First-principles data

Formula, Case, Theory, Remark, Net Mo growth per cycle (200 °C) [atoms/nm²], Net Mo growth per cycle (400 °C) [atoms/nm²]
"Mo growth on Mo(110) by thermal ALD, half-cycle A: MoOCl3, half-cycle B: (CH3)2NNH2", "doses: 10 Pa for 2 s then 100 Pa for 10 s, with 5 s purges", a mean-field microkinetic model on optB88-vdW//rev-vdW-DF2 (worse than guessing on published processes), "this model missed its lab check; saturation is unsure, as dense layers rebuild the surface; no growth of Mo; that may be false, as this functional puts deposition too far uphill", 0.00, 0.076